When an In atom (bonded to 5 O at 2.09 to 2.16 Å) in amorphous In2O3 (pristine, quenched model 1) is calculated with r2SCAN with semicore states (remark: such values missed their lab check, which had only other elements; a learned potential made the glass), the ¹¹⁵In quadrupolar coupling constant C_Q is 217 MHz.

When an In atom (neighbours O at 2.08, 2.11, 2.14, 2.14 and 2.20 Å; nearest metal In at 3.15 Å; 2.43 Å from the defect) at an O vacancy (charge +2; the missing O was bonded to 4 In; nearest metals In at 2.3 Å, In at 2.4 Å, In at 2.4 Å, In at 2.8 Å and In at 3.4 Å) in amorphous In-Ga-Zn-O (In:Ga:Zn = 10:1:1) is calculated with DFT-r2SCAN (remark: such values missed their lab check, which had only other elements; a learned potential made the glass), the ¹¹⁵In quadrupolar coupling constant C_Q is 148 MHz and the quadrupolar asymmetry parameter η_Q is 0.31.

When an In atom (bonded to 6 O; 3.72 Å from the defect) at an O vacancy holding two H (charge 0; as two H on metals; the missing O was bonded to 3 In and 1 Ga; nearest metals Ga at 1.9 Å, In at 2.2 Å, In at 2.3 Å, In at 2.5 Å and In at 3.4 Å) in indium gallium oxide (amorphous, 2 In per 1 Ga) is calculated with DFT-r2SCAN (remark: such values missed their lab check, which had only other elements; a learned potential made the glass), the ¹¹⁵In quadrupolar coupling constant C_Q is 95 MHz and the quadrupolar asymmetry parameter η_Q is 0.34.

When an In atom (bonded to 6 O; 2.67 Å from the defect) at interstitial H (charge -1; as a hydroxyl; nearest metals In at 2.7 Å, In at 2.8 Å, In at 2.9 Å, Ga at 2.9 Å and Zn at 3.1 Å) in amorphous In-Ga-Zn-O (In:Ga:Zn = 3:1:1) is calculated with LAK on r2SCAN geometries (remark: such values missed their lab check, which had only other elements; a learned potential made the glass; it may ionize in a larger cell; metals trap two of the electrons, and in HSE06 such forms are almost never as stable as charge +1; includes a lasting rearrangement of the glass), the ¹¹⁵In quadrupolar coupling constant C_Q is 242 MHz.

When an In atom (bonded to 5 O at 2.06 to 2.16 Å) in amorphous In-Ga-Zn-O (In:Ga:Zn = 1:2:1) (pristine, quenched model 2) is calculated with HSE06 on r2SCAN geometries (remark: such values missed their lab check, which had only other elements; a learned potential made the glass), the ¹¹⁵In quadrupolar coupling constant C_Q is 161 MHz.

We ran HSE06 on r2SCAN geometries on an In atom (bonded to 6 O; 3.63 Å from the defect) at an O vacancy (charge +2; the missing O was bonded to 2 In and 1 Ga; nearest metals In at 2.5 Å, In at 2.6 Å, Ga at 2.9 Å, Ga at 3.1 Å and In at 3.5 Å) in indium gallium oxide (amorphous, 3 In per 1 Ga) (remark: such values missed their lab check, which had only other elements; a learned potential made the glass) and found that its ¹¹⁵In quadrupolar coupling constant C_Q is 210 MHz.

We ran HSE06 on r2SCAN geometries on an In atom (with a share of the trapped electrons; neighbours O at 2.11, 2.18 and 2.23 Å; nearest metal In at 2.80 Å; 3.6 Å from the defect) at interstitial H (charge -1; as a hydroxyl; nearest metals Ga at 2.3 Å, Ga at 2.8 Å, In at 3.3 Å, In at 3.3 Å and In at 3.6 Å) in amorphous InGaZnO4 (cooled at 270 K/ps) (remark: such values missed their lab check, which had only other elements; a learned potential made the glass; metals trap two of the electrons, and in HSE06 such forms are almost never as stable as charge +1) and found that its ¹¹⁵In quadrupolar coupling constant C_Q is -316 MHz and its quadrupolar asymmetry parameter η_Q is 0.26.

When an In atom (bonded to 5 O at 2.07 to 2.27 Å) in indium zinc oxide (amorphous, 1 In per 1 Zn) (pristine, quenched model 1) is calculated with HSE06 on r2SCAN geometries (remark: such values missed their lab check, which had only other elements; a learned potential made the glass), the ¹¹⁵In quadrupolar coupling constant C_Q is 399 MHz.

When an In atom (bonded to 6 O at 2.07 to 2.48 Å) in amorphous In-Ga-Zn-O (In:Ga:Zn = 2:3:1) (pristine, quenched model 2) is calculated with HSE06 on r2SCAN geometries (remark: such values missed their lab check, which had only other elements; a learned potential made the glass; the sign means little, as η is near 1), the ¹¹⁵In quadrupolar coupling constant C_Q is 236 MHz.

When an In atom (bonded to 4 O at 2.05 to 2.12 Å) in amorphous In-Ga-Zn-O (In:Ga:Zn = 5:1:6) (pristine, quenched model 4) is calculated with LAK on r2SCAN geometries (remark: such values missed their lab check, which had only other elements; a learned potential made the glass), the ¹¹⁵In quadrupolar coupling constant C_Q is 172 MHz.

When an In atom (neighbours O at 2.10, 2.11, 2.13 and 2.31 Å; H at 1.82 and 2.29 Å; nearest metal In at 3.17 Å; 1.82 Å from the defect) at an O vacancy holding two H (charge 0; as two H on metals; the missing O was bonded to 3 In and 1 Zn; nearest metals In at 2.1 Å, In at 2.1 Å, In at 2.1 Å, In at 3.3 Å and In at 3.8 Å) in amorphous In-Ga-Zn oxide (In:Ga:Zn = 4:1:1) is calculated with LAK on r2SCAN geometries (remark: such values missed their lab check, which had only other elements; a learned potential made the glass; includes a lasting rearrangement of the glass), the ¹¹⁵In quadrupolar coupling constant C_Q is -233 MHz and the quadrupolar asymmetry parameter η_Q is 0.45.

When an In atom (bonded to 5 O; to 6 O without the defect; 2.46 Å from the defect) at an O vacancy (charge +2; the missing O was bonded to 3 In and 1 Ga; nearest metals Ga at 2.2 Å, In at 2.3 Å, In at 2.4 Å, In at 2.5 Å and Zn at 3.2 Å) in amorphous In-Ga-Zn-O (In:Ga:Zn = 3:1:2) is calculated with DFT-r2SCAN (remark: such values missed their lab check, which had only other elements; a learned potential made the glass), the ¹¹⁵In quadrupolar coupling constant C_Q is -167 MHz and the quadrupolar asymmetry parameter η_Q is 0.49.

When an In atom (bonded to 5 O; 2.85 Å from the defect) at interstitial H (charge +1; as a hydroxyl; nearest metals Zn at 2.5 Å, In at 2.6 Å, In at 2.9 Å, In at 3.1 Å and Ga at 3.2 Å) in amorphous In-Ga-Zn-O (In:Ga:Zn = 4:2:3) is calculated with LAK on r2SCAN geometries (remark: such values missed their lab check, which had only other elements; a learned potential made the glass), the ¹¹⁵In quadrupolar coupling constant C_Q is -96 MHz.

When an In atom (bonded to 6 O; 3.21 Å from the defect) at interstitial H (charge +1; as a hydroxyl; nearest metals Zn at 2.3 Å, In at 2.6 Å, In at 2.7 Å, In at 2.8 Å and In at 2.9 Å) in amorphous In-Ga-Zn oxide (In:Ga:Zn = 5:1:3) is calculated with DFT-r2SCAN (remark: such values missed their lab check, which had only other elements; a learned potential made the glass), the ¹¹⁵In quadrupolar coupling constant C_Q is 225 MHz and the quadrupolar asymmetry parameter η_Q is 0.70.

When an In atom (bonded to 6 O; to 5 O without the defect; 3.68 Å from the defect) at interstitial H (charge -1; as H on metal; nearest metals Ga at 1.6 Å, Zn at 2.4 Å, In at 2.7 Å, In at 3.3 Å and In at 3.3 Å) in amorphous In-Ga-Zn oxide (In:Ga:Zn = 2:1:1) is calculated with DFT-r2SCAN (remark: such values missed their lab check, which had only other elements; a learned potential made the glass; usually not the lowest form at this charge), the ¹¹⁵In quadrupolar coupling constant C_Q is -252 MHz and the quadrupolar asymmetry parameter η_Q is 0.55.

We ran LAK on r2SCAN geometries on an In atom (bonded to 5 O; 3.38 Å from the defect) at interstitial H (charge +1; as a hydroxyl; nearest metals Zn at 2.4 Å, In at 2.5 Å, Ga at 2.5 Å, Ga at 2.5 Å and Zn at 2.6 Å) in amorphous In-Ga-Zn-O (In:Ga:Zn = 2:1:2) (remark: such values missed their lab check, which had only other elements; a learned potential made the glass) and found that its ¹¹⁵In quadrupolar coupling constant C_Q is -230 MHz.

We ran DFT-r2SCAN on an In atom (bonded to 5 O; 2.32 Å from the defect) at an O vacancy (charge +2; the missing O was bonded to 3 In; nearest metals In at 1.9 Å, In at 2.3 Å, In at 2.4 Å, In at 3.1 Å and Ga at 3.2 Å) in indium gallium oxide (amorphous, 1 In per 1 Ga) (remark: such values missed their lab check, which had only other elements; a learned potential made the glass) and found that its ¹¹⁵In quadrupolar coupling constant C_Q is 175 MHz and its quadrupolar asymmetry parameter η_Q is 0.86.

We ran DFT-r2SCAN on an In atom (bonded to 6 O; 3.99 Å from the defect) at interstitial H (charge -1; as a hydroxyl; nearest metals In at 2.7 Å, In at 2.8 Å, In at 2.8 Å, In at 2.8 Å and In at 2.9 Å) in indium zinc oxide (amorphous, 5 In per 1 Zn) (remark: such values missed their lab check, which had only other elements; a learned potential made the glass; metals trap two of the electrons, and in HSE06 such forms are almost never as stable as charge +1; includes a lasting rearrangement of the glass) and found that its ¹¹⁵In quadrupolar coupling constant C_Q is -174 MHz and its quadrupolar asymmetry parameter η_Q is 0.75.

When an In atom (bonded to 6 O; 2.54 Å from the defect) at interstitial H (charge +1; as a hydroxyl; nearest metals Ga at 2.4 Å, In at 2.5 Å, Ga at 2.7 Å, Ga at 2.8 Å and In at 3.2 Å) in amorphous In-Ga-Zn-O (In:Ga:Zn = 2:2:1) is calculated with HSE06 on r2SCAN geometries (remark: such values missed their lab check, which had only other elements; a learned potential made the glass), the ¹¹⁵In quadrupolar coupling constant C_Q is -304 MHz.

We ran LAK on r2SCAN geometries on an In atom (bonded to 5 O and 1 H; to 6 O without the defect; 1.84 Å from the defect) at an O vacancy holding one H (charge +1; as H on metal; the missing O was bonded to 3 In and 1 Zn; nearest metals Zn at 2.2 Å, In at 2.2 Å, In at 2.3 Å, In at 2.3 Å and Zn at 3.4 Å) in indium zinc oxide (amorphous, 2 In per 1 Zn) (remark: such values missed their lab check, which had only other elements; a learned potential made the glass; the sign means little, as η is near 1) and found that its ¹¹⁵In quadrupolar coupling constant C_Q is 167 MHz.

When an In atom (bonded to 5 O; 3.70 Å from the defect) at an O vacancy holding two H (charge 0; as two H on metals; the missing O was bonded to 4 Zn; nearest metals Zn at 1.9 Å, Zn at 2.0 Å, Zn at 2.1 Å, Zn at 2.1 Å and Zn at 3.7 Å) in amorphous In-Ga-Zn-O (In:Ga:Zn = 1:1:4) is calculated with HSE06 on r2SCAN geometries (remark: such values missed their lab check, which had only other elements; a learned potential made the glass; includes a lasting rearrangement of the glass; the sign means little, as η is near 1), the ¹¹⁵In quadrupolar coupling constant C_Q is 162 MHz.

When an In atom (bonded to 6 O; 3.74 Å from the defect) at an O vacancy holding two H (charge 0; as two H on metals; the missing O was bonded to 1 In and 3 Zn; nearest metals Zn at 1.8 Å, In at 2.1 Å, Zn at 2.1 Å, Zn at 2.6 Å and Zn at 3.5 Å) in amorphous In-Ga-Zn-O (In:Ga:Zn = 1:1:2) is calculated with DFT-r2SCAN (remark: such values missed their lab check, which had only other elements; a learned potential made the glass), the ¹¹⁵In quadrupolar coupling constant C_Q is -336 MHz and the quadrupolar asymmetry parameter η_Q is 0.80.